Compound & Space group & Method & Result \\
\hline
MgSeO3 & Pnma & r2SCAN & electron density of states mass 2.3 m_e; effective density of conduction states at 300 K 9e+19 per cm³; distance to the next conduction band 0.00 eV; hole mass 1.7 m_e; hole density of states mass 2.0 m_e; effective density of valence states at 300 K 7.3e+19 per cm³ \\
FeSO₄·2H₂O & Pccn & r2SCAN+U & electron density of states mass 23 m_e; effective density of conduction states at 300 K 2.7e+21 per cm³; distance to the next conduction band of its spin 0.00 eV; hole density of states mass 34 m_e; effective density of valence states at 300 K 5e+21 per cm³; distance to the next valence band of its spin 0.00 eV \\
Tl₃NpBr₇ & Cm & r2SCAN+rVV10 & electron density of states mass 11 m_e; effective density of conduction states at 300 K 9.1e+20 per cm³; distance to the next conduction band of its spin 0.00 eV; distance to the conduction bottom of the other spin 0.94 eV; hole mass 2.2 m_e; hole density of states mass 2.8 m_e \\
YScSe3 & C2 & r2SCAN+rVV10 & electron density of states mass 0.58 m_e; effective density of conduction states at 300 K 1.1e+19 per cm³; distance to the next conduction band 1.04 eV; hole mass 0.46 m_e; hole density of states mass 0.51 m_e; effective density of valence states at 300 K 9e+18 per cm³ \\
Li₂FeScO₄ & Imma & r2SCAN+U & electron density of states mass 4.1 m_e; effective density of conduction states at 300 K 2.1e+20 per cm³; distance to the next conduction band of its spin 0.13 eV; hole mass 1.8 m_e; hole density of states mass 5.0 m_e; effective density of valence states at 300 K 2.8e+20 per cm³ \\
MoO(PO4) & Cc & r2SCAN+U & electron density of states mass 2.8 m_e; effective density of conduction states at 300 K 1.1e+20 per cm³; distance to the next conduction band of its spin 0.12 eV; hole mass 8.2 m_e; hole density of states mass 11 m_e; effective density of valence states at 300 K 8.8e+20 per cm³ \\
Mg₂Ge₂As₃P & C2 & r2SCAN & electron density of states mass 0.21 m_e; effective density of conduction states at 300 K 2.4e+18 per cm³; distance to the next conduction band 0.05 eV; hole mass 0.40 m_e; hole density of states mass 0.41 m_e; effective density of valence states at 300 K 6.7e+18 per cm³ \\
C₇H₉N & Fdd2 & r2SCAN+rVV10 & electron density of states mass 5.6 m_e; effective density of conduction states at 300 K 3.4e+20 per cm³; distance to the next conduction band 0.00 eV; hole mass 3.8 m_e; hole density of states mass 14 m_e; effective density of valence states at 300 K 1.3e+21 per cm³ \\
MgMnSe₂ & R3m & r2SCAN+rVV10 & electron density of states mass 4.2 m_e; effective density of conduction states at 300 K 2.1e+20 per cm³; distance to the next conduction band of its spin 0.08 eV; hole mass 1.2 m_e; hole density of states mass 4.7 m_e; effective density of valence states at 300 K 2.5e+20 per cm³ \\
SrMgCdCl₆ & P3̄1c & r2SCAN+rVV10 & electron density of states mass 0.52 m_e; effective density of conduction states at 300 K 9.5e+18 per cm³; distance to the next conduction band 0.40 eV; hole mass 7.0 m_e; hole density of states mass 19 m_e; effective density of valence states at 300 K 2e+21 per cm³ \\
RbCrUO₆(NO₃) & P2₁/c & r2SCAN & electron density of states mass 13 m_e; effective density of conduction states at 300 K 1.2e+21 per cm³; distance to the next conduction band 0.00 eV; hole mass 9.1 m_e; hole density of states mass 6.1 m_e; effective density of valence states at 300 K 3.8e+20 per cm³ \\
Cs3AsO4 & Pnma & r2SCAN & electron density of states mass 0.45 m_e; effective density of conduction states at 300 K 7.4e+18 per cm³; distance to the next conduction band 0.69 eV; hole mass 7.4 m_e; hole density of states mass 6.4 m_e; effective density of valence states at 300 K 4.1e+20 per cm³ \\
KCd₂MnBr₈ & P1̄ & r2SCAN+U+rVV10 & electron density of states mass 4.2 m_e; effective density of conduction states at 300 K 2.1e+20 per cm³; distance to the next conduction band of its spin 2.75 eV; distance to the conduction bottom of the other spin 2.60 eV; hole mass 1.8 m_e; hole density of states mass 2.4 m_e \\
Cs₂Co(CO₃)₂ & C2/m & r2SCAN+U+rVV10 & electron density of states mass 19 m_e; effective density of conduction states at 300 K 2.1e+21 per cm³; distance to the next conduction band of its spin 0.77 eV; hole mass 5.3 m_e; hole density of states mass 6.7 m_e; effective density of valence states at 300 K 4.3e+20 per cm³ \\
LaAmBr₄ & C2/c & r2SCAN+rVV10 & electron density of states mass 4.9 m_e; effective density of conduction states at 300 K 2.7e+20 per cm³; distance to the next conduction band of its spin 0.00 eV; hole mass 0.30 m_e; hole density of states mass 2.7 m_e; effective density of valence states at 300 K 1.1e+20 per cm³ \\
AgGaAt₄ & I4̄ & r2SCAN+rVV10 & electron density of states mass 0.25 m_e; effective density of conduction states at 300 K 3.1e+18 per cm³; distance to the next conduction band 1.57 eV; hole mass 1.0 m_e; hole density of states mass 1.6 m_e; effective density of valence states at 300 K 5.1e+19 per cm³ \\